DFT results

SrSnSiO5 (space group C2/c)
functional: DFT-r2SCAN
elastic stiffness constant C46: 26.5 GPa

CaMg30SnO32 (space group P4/mmm)
functional: DFT-r2SCAN
average Bader volume per Ca atom: 9.8 Å^3
average Bader volume per Mg atom: 4.6 Å^3
average Bader volume per Sn atom: 14.9 Å^3
average Bader volume per O atom: 14.4 Å^3

Li2LaNpO6 (space group R-3)
functional: DFT-HSE06
calculated Eg: 3.19 eV

Ra2ScIrO6 (space group Fm-3m)
functional: DFT-r2SCAN
Ir spin moment magnitude (with SOC): 0.73 μ_B
total spin magnetization with SOC: 1.82 μB per formula unit

Gd2Sc2BI5 (space group C2/m), 155Gd Mössbauer spectroscopy
functional: r2SCAN+rVV10
Gd IS (vs. SmPd3 source): 0.44 mm/s
quadrupole coupling eQV_zz at the Gd site: 4.99 mm/s
EFG Vzz (Gd): 11.3 ×10²¹ V/m²
EFG asymmetry parameter η at the Gd site: 0.63

EuBi3V4O16 (space group P-4m2)
functional: DFT-r2SCAN
average Eu Bader charge: 2.20 e
average Bi Bader charge: 2.16 e
average V Bader charge: 2.25 e
average O Bader charge: -1.11 e

Y3MgZn4 (space group R-3m)
functional: DFT-r2SCAN
elastic stiffness constant C11: 116 GPa
elastic stiffness constant C12: 41.2 GPa
elastic stiffness constant C13: 34.5 GPa
elastic stiffness constant C33: 117 GPa
elastic stiffness constant C44: 34.3 GPa
elastic stiffness constant C14: -8.4 GPa

K2Dy2NpSe6 (space group C2/m)
functional: r2SCAN+rVV10
EFG Vzz (K): -1.29 ×10²¹ V/m²
EFG asymmetry parameter η at the K site: 0.05
magnitude of the K quadrupole coupling constant: 1.88 MHz
highest NQR transition frequency for K: 0.941 MHz

Pd8BiSe2 (space group P-1)
functional: DFT-r2SCAN
n(Se 4p) per atom summed over filled states: 4.2
Se 4p-band center vs. EF (occupied states): -5.31 eV

La8As3P3N (space group R-3m)
functional: r2SCAN+rVV10
EFG Vzz (As): 2.14 ×10²¹ V/m²
EFG asymmetry parameter η at the As site: 0.25
magnitude of the As quadrupole coupling constant: 16.1 MHz
highest NQR transition frequency for As: 8.13 MHz
EFG Vzz (P): 0.65 ×10²¹ V/m²
EFG asymmetry parameter η at the P site: 0.21

RhPd3Sn2 (space group Pmc2_1)
functional: DFT-r2SCAN
n(Pd 4d) per atom summed over filled states: 9.4
Pd 4d-band center vs. EF (occupied states): -3.24 eV
n(Rh 4d) per atom summed over filled states: 8.5
Rh 4d-band center vs. EF (occupied states): -2.16 eV
n(Sn 5s) per atom summed over filled states: 1.3
Sn 5s-band center vs. EF (occupied states): -8.29 eV

CaAc2TlN (space group P4/mmm)
functional: r2SCAN+rVV10
CIE L*: 73
redness (a*): 2
CIELAB b* (+ yellow, − blue): 1
CIELAB chroma C*: 3

Ba3Cr2O8 (barium chromate(V)) (space group C2)
functional: r2SCAN+U shifted to the HSE06 gap
refractive index extrapolated to infinite wavelength: 2.01
electronic dielectric constant: 4.04
n(589 nm): 2.17
long-wavelength Δn: 0.042
birefringence at 589 nm: 0.072
photon energy hν at the 1 per micron onset of direct absorption: 2.32 eV

Tl2VBr6 (space group C2/m)
functional: DFT-HSE06
largest unsigned sphere-projected magnetic moment among vanadium sites: 1.04 μ_B

LaRh3SiB (space group Cmcm)
functional: DFT-r2SCAN
La 5d projected DOS at the Fermi level (states/eV per La atom): 0.26
La 4f projected DOS at the Fermi level (states/eV per La atom): 0.050
Rh 4d projected DOS at the Fermi level (states/eV per Rh atom): 0.18
Si 3p projected DOS at the Fermi level (states/eV per Si atom): 0.19
B 2p projected DOS at the Fermi level (states/eV per B atom): 0.16

Li3Nd2(BO3)3 (space group P21/c)
functional: DFT-r2SCAN
Pugh ratio (K/G): 2.43
longitudinal sound velocity: 6.11 km s⁻¹
transverse sound velocity: 3.15 km s⁻¹
Debye-averaged speed of sound: 3.52 km s⁻¹
Debye temp.: 482 K
amorphous limit of the lattice thermal conductivity: 1.5 W/mK